First-principles data

compound, symmetry, system, functional, remark, result
"hydroxylated monoclinic HfO2(-111) surface (2.3 terminal OH/nm², 2.3 bridging OH/nm²)", -, "Mo atom (in C5MoO5; bonded to 5 C, and to O of the surface) of the adsorbed product of the step Mo(CO)6 → Mo(CO)5* + CO, θ = 0.76 nm⁻²", r²SCAN ΔSCF on r²SCAN+rVV10 geometries, not checked against measurements; the product may have lower forms; less sure for a transition metal in a compound, core-level Mo 3d5/2 binding-energy shift (relative to Mo bonded to 6 C in gaseous hexacarbonylmolybdenum) -1.29 eV; initial-state part of the Mo 3d5/2 shift (relative to Mo bonded to 6 C in gaseous hexacarbonylmolybdenum) -0.27 eV; final-state (screening) part of the Mo 3d5/2 shift (relative to Mo bonded to 6 C in gaseous hexacarbonylmolybdenum) -1.02 eV
fcc Ir, Fm-3m, -, RPBE + Boltzmann transport with electron-phonon scattering, -, "ρph(295 K) 5.01 μΩ·cm; phonon-limited electron mean free path at 295 K, calculated as ρλ divided by the phonon-limited resistivity 7.53 nm"
pristine CoSi2(111) terminated by a complete Si–Co–Si triple layer, -, "N atom (bonded to N and O) of intact adsorbed N2O, θ = 0.91 nm⁻²", r²SCAN ΔSCF on r²SCAN+rVV10 geometries, "not checked against measurements; at best metastable, as a reacted form is lower", "core-level N 1s binding-energy shift (relative to N bonded to N and O in gaseous N2O, after adding the adsorbate-free surface's work function) -7.75 eV; initial-state part of the N 1s shift (relative to N bonded to N and O in gaseous N2O, after adding the adsorbate-free surface's work function) -2.16 eV; final-state (screening) part of the N 1s shift (relative to N bonded to N and O in gaseous N2O, after adding the adsorbate-free surface's work function) -5.59 eV"
"Si/C co-substituted wurtzite Al0.67Sc0.33N (4.17% of cation sites Si, 4.17% of anion sites C)", -, "zero stress, single Al30Sc16Si2C2N46 SQS, monodomain state", DFT-r2SCAN, the same calculation in r2SCAN+rVV10 missed its lab check, "piezoelectric tensor component d33 18.5 pm/V; piezoelectric tensor component d31 -6.6 pm/V; piezoelectric tensor component d15 -2.2 pm/V; substrate-clamped piezoelectric response d33,f along c 10.82 pm/V"
reaction Ru(PhEt)(chd)* → Ru(cyclo[C(CHCH3)CHCHCHCHCH])(chd)* + H* on Ru(0001) precovered with 7.5 NH per nm², -, "1.59 nm² cell, PhEt: ethylbenzene, chd: 1,3-cyclohexadiene", harmonic transition-state theory on r²SCAN+rVV10//rev-vdW-DF2, "the same calculation in rev-vdW-DF2 missed its lab check on clean surfaces' barriers; any barrier to entering the layer is left out; may be too fast, as any rise to the separated fragments isn't counted", "log10 of the reactive sticking coefficient at 300 °C, neglecting site blocking by the layer 0.0"
"Mo(110)-(2×1)-O (θ = 1/2, 3-fold hollow sites)", -, "Hf atom (in C11H13Hf; bonded to 11 C, and to 2 O of the surface) of reacted HfCp2Me2 (split into C11H13Hf (on O) and CH3 (on Mo)), θ = 0.89 nm⁻²", r²SCAN ΔSCF on r²SCAN+rVV10 geometries, "its lab check passed, but had no case like this; its calibration, in a metal, may not carry over; other products may be lower; less sure for a transition metal in a compound", hafnium 4f7/2 electron binding energy below the Fermi level after calibration against a single experimental peak 16.13 eV
the gas-phase ion-pair formation e⁻ + Ru(C2H4)(CO) → Ru(C2H4)⁻ + CO⁺ + e⁻, -, -, r²SCAN-D4//ωB97X-D3(BJ), not checked against measurements; a ground state's spin is unsure, thermochemical threshold Eth(0 K) 15.58 eV
"aqueous conversion of [Cd(C2H8N2)(H2O)4]²⁺ (octahedral, singlet, ligand bound by 2 amine N) to [Cd(C2H8N2)(H2O)4]²⁺ (trigonal prismatic, singlet, ligand bound by 2 amine N)", -, "ligand, in any protonation state: ethylenediamine", ωB97M-V/SMD//B3LYP-D4 with 12 explicit outer waters and a learned potential's vibrations, not checked against measurements; unsure by about 10 kJ/mol, ΔG⦵ at 25 °C 2.0 kJ mol⁻¹
cubic Cu, Fm-3m, "free-standing (111) nanofilm (thickness 3.1 nm), 15 layers of atoms, upper face decorated with ordered hydrogen adatoms at an areal density of 9 nm⁻²", DFT-r2SCAN, not checked against measurements, "E_ads per H atom (vs. ½ H2, negative = exothermic, ZPE excluded) -0.29 eV"
O at the Ru(0001)/TiN(111) coincidence interface with Ti-terminated TiN, -, "one impurity atom per 1.01 nm², near-coincidence match of 16:13 surface cells, in-plane rotation 13.9°, misfit accommodated by straining TiN 0.3% and 0.3%", DFT-r2SCAN, "this method missed its lab check; an idealized interface, with no sites tried inside the TiN; the conductor would break within itself first", "change in Griffith work of interfacial separation per solute atom (Rice-Wang, negative if embrittling), solute on the TiN fracture surface -3.07 eV; change in work of separation per unit area, solute on the TiN fracture surface -0.49 J/m^2"
"Al-substituted Si3Ge (P-4m2, 1.04% of Si atoms replaced, dopant density 3.8×10²⁰ cm⁻³)", -, "ordered alloy, periodic array of neutral dopants, site beside 2 Si and 2 Ge, at the undoped r2SCAN lattice, site symmetry mm2, no spin-orbit coupling", TASK on r²SCAN geometries, "the same calculation in HSE06 missed its lab check; another form is close in energy, and other methods may prefer it", hole effective mass from the plasma frequency 0.305 m_e; unscreened free-carrier plasma energy 1.31 eV
hydrolysis of the Ge–Si bond in the SiGe cluster model Ge(SiH3)2F-SiH3 by H2O in aqueous solution, -, "+3 explicit H2O, pure H2O, associative", LC-ωPBE-D3(BJ)/SMD//B3LYP-D4, this method missed its lab check; a structure keeps a stray imaginary mode, "ΔG(INT) vs. separated reactants (adduct, 25 °C) 13.6 kJ mol⁻¹"
an isolated pair of neutral Ni and Zr atoms, -, "lowest electronic state found, relative to the separate atoms", scalar-relativistic LDA, not checked against measurements, V(r = 1.2 Å) 33.59 eV; V(r = 1.3 Å) 18.01 eV; V(r = 1.4 Å) 8.518 eV; V(r = 1.5 Å) 2.747 eV; V(r = 1.6 Å) -0.733 eV; V(r = 1.8 Å) -3.986 eV
"fluorinated wurtzite ZnO(10-10), with 11.9 F per nm²", -, "ligand transfer F* + BCl3 → Cl* + BFCl2, which hands Cl to a top Zn atom (originally bonded to 4 F and 1 O), 1.34 nm² cell", ωB97M-V//r²SCAN+rVV10, "r2SCAN+rVV10 missed its lab check on barriers; a higher saddle may lie on the way; no saddle was found; the surface is metastable, as it has a lower form", "overall energy barrier, desorption included (largest energy rise from any state to any later state) 0.42 eV"
"H-terminated Si(100)-(2×1), one H per dimer atom", -, "etch step (*Si)SiCl3 → *SiCl + SiCl2(g) (SiCl2 leaving; once the site has reacted with 2 HCl), 1.18 nm² surface cell", r²SCAN+rVV10, -, equilibrium length of the newly formed Si-Cl bond in the optimized product structure 2.11 angstrom
borophosphosilicate glass with three B and two P to 14 Si (modelled as Si28B6P4O75), -, "reaction Si-O + H2 → Si-H + H-O of one molecule with one Si-O bond, at one 1.62 Å bond picked as typical, with the attacked Si bonded to 4 O, and the leaving O to 2 Si at an angle of 136° to the bond, at the transition state", r²SCAN+rVV10, the glass is a bond-switching model, Bader charge on Si at the site of attack 3.20 e; AIM charge on the departing oxygen atom -1.52 e; Bader effective charge of the attacking H atom from the molecule -0.54 e; partial charge (Bader) on the transferred H 0.48 e
a-InGaZnO4 model prepared by cooling at 270 K/ps, -, "H atom (of a hydroxyl; nearest O at 1.022 and 1.55 Å; its O has Ga at 1.87 Å (which has 4 O), In at 2.14 Å (6 O)) at interstitial H (charge +1; as a hydroxyl; nearest metals Ga at 2.3 Å, Zn at 2.5 Å, Zn at 2.7 Å, In at 2.8 Å and In at 3.5 Å)", DFT-r2SCAN, "such values missed their lab check, which had only other elements; a learned potential made the glass; includes a lasting rearrangement of the glass", NQCC C_Q for ²H 0.148 MHz; electric field gradient asymmetry parameter 0.13
"single hydrogen atom at an oxygen vacancy site in amorphous In-Ga-Zn oxide, cation ratio In:Ga:Zn = 1:4:1", -, averaged over sites, DFT-HSE06, "a learned potential made the glass; not checked against measurements; leaves out levels buried in the valence band, so may be too shallow; some of its traps are shallow in r2SCAN, and may ionise in a larger cell", "occupied defect Kohn–Sham eigenvalue relative to the CBM, charge -1 -1.22 eV"
isolated Y atom on a suspended pristine 1T-PtS2 monolayer, -, -, rev-vdW-DF2 on r²SCAN+rVV10 geometries, the same calculation in r2SCAN+rVV10 missed its lab check, "binding energy at the most stable site, relative to the free atom (positive = bound) 6.01 eV; ETS (through-sheet penetration, free atom = 0) -3.19 eV"
C, Fd-3m, "Re on C's site, charge -1", PBEsol (partly with r²SCAN force constants) + T-matrix, "not checked against measurements; from a small supercell, whose images affect the defect strongly", frequency of resonant phonon scattering 4.7 THz
aqueous-phase Si–O bond scission by H3PO4 + H3O⁺ in the SiO2 model cluster SiF3-OSi(OH)3, -, "reactants plus 3 explicit H2O, preformed etchant complex conc. 1 M, associative mechanism", PBE0-D3(BJ)/SMD//B3LYP-D4, "this method missed its lab check; in ωB97M-V/SMD it lies below a neighboring minimum, so is no barrier from that side; a structure keeps a stray imaginary mode; the vibrations don't confirm a saddle", Gibbs energy ΔG of transition state 3 (hydrogen transfer step) with respect to infinitely separated reactants at 25 °C 39.4 kJ mol⁻¹
splitting of a free CCl2 molecule into neutral CCl and Cl fragments, -, -, PBE0-D3(BJ)//ωB97X-D3(BJ), not checked against measurements, bond cleavage energy at 0 K 3.35 eV
"amorphous mixed oxide of indium, gallium and zinc in the atomic proportions 10:1:1", -, "O atom (bonded to 3 In; to 4 In without the defect; 2.26 Å from the defect) at an O vacancy (charge +2; the missing O was bonded to 3 In and 1 Zn; nearest metals Zn at 2.1 Å, In at 2.2 Å, In at 2.3 Å, In at 2.3 Å and Ga at 3.4 Å)", LAK on r²SCAN geometries, such values missed their lab check; a learned potential made the glass, ¹⁷O quadrupolar coupling constant C_Q 3.49 MHz
Cl occupying the oxygen site in amorphous 2:2:1 In-Ga-Zn oxide, -, "O site with Ga–O = 1.86 Å and In–O = 2.09, 2.23 Å before defect formation, EF = E_CBM, chemical potentials from ½Cl2 and ½O2", DD-PBE0, "a learned potential made the glass; not checked against measurements; one site in one model; the ion has left its site, so it's more like an interstitial near a neutral vacancy", formation energy in charge state -1 1.70 eV
reaction Ti(CH3CH(CH3)O)4* → Ti(CH3CH(CH3)O)3(CH3C(CH3)O)* + H* on Al-terminated Al3Ti(110), -, -, rev-vdW-DF2, -, "C–H distance in the transition state, breaking bond 1.71 angstrom; absolute value of the transition-state imaginary frequency, frozen slab 1182 cm⁻¹; net Bader charge of the adsorbate at the transition state -2.64 e; ZPVE correction to the forward barrier height -0.21 eV"
β-Si3N4, -, "P_Si center, M_tot = 1 μ_B at q = -2, M_tot = 0 μ_B at q = -3", DD-r²SCAN, it has rearranged away from the named sites; one charge is never the lowest (negative U), ΔQ (-2/-3) 2.16 amu^½ Å; maximum displacement of any atom between the q = -2 and q = -3 geometries 0.27 angstrom
rutile TiO2, -, "Ru_i center, best-case growth conditions for incorporation, μ_Ru = 0 eV with the elemental standard state as zero", r²SCAN with HSE06 band edges, a lower state may be missing; an unsure finite-size correction; not checked against measurements, "defect formation energy ΔHD,q (q = +6, EF = EV) -8.27 eV; defect formation energy ΔHD,q (q = +5, EF = EV) -7.71 eV"
the reaction COOH* → CO* + OH* on Co/Si-terminated CoSi(100), -, -, rev-vdW-DF2, not checked against measurements, reaction energy for separately adsorbed reactants and products -1.15 eV
amorphous SiO2 with a surface OH density of 4.1 nm⁻², -, "band of the O-H stretch of OH bonded to Si (2 modes per cell) at the reacting site after the step O-H* + O-HfCl3* → (O)2HfCl2* + HCl (earlier: HfCl4 binds at O-H and loses Cl as HCl), cell area 1.5 nm²", DFT-PBEsol, "not checked against measurements; one small patch, and a learned potential made the glass; the product may have lower forms", IR intensity per cell with the field normal to the surface 37 km/mol
MgO, Fm-3m, "F on O's site next to a vacancy of Mg, in its lowest form at each charge", DFT-HSE06, the supercell may bias an open shell's anisotropy; not checked against measurements, "(dE_f/dε_∥)_min over orientations, (001) biaxial strain, tension positive, q = 0 -73 meV/%; maximum dE_f/dε over defect orientations for biaxial tensile strain in the (001) plane, charge state 0 -6 meV/%; dE_f/dε for uniaxial stress ∥ [110] (ε > 0 in tension, q = 0, min. over orientations) -35 meV/%; strain derivative of the defect formation energy for uniaxial stress along [110] (tensile strain positive), charge state 0, maximum over defect orientations -3 meV/%"
gaseous Sn(dmamp)2, -, name: bis(1-dimethylamino-2-methyl-2-propoxo)tin, ωB97M-V//ωB97X-D3(BJ), the ion is at best metastable, Sn(5p) character of the attached electron's orbital in the anion's rearranged structure 88 %; O(2p) character of the attached electron's orbital in the anion's rearranged structure 8 %; root-mean-square (RMS) radius of the attached electron's orbital in the structurally rearranged anion 2.2 angstrom
gas-phase dissociation Hf(OMe)4(AsH3) → Hf(OMe)3(AsH3) + OCH3, -, -, B2GP-PLYP-D3(BJ)//ωB97X-D3(BJ), not checked against measurements, bond cleavage energy at 0 K 5.13 eV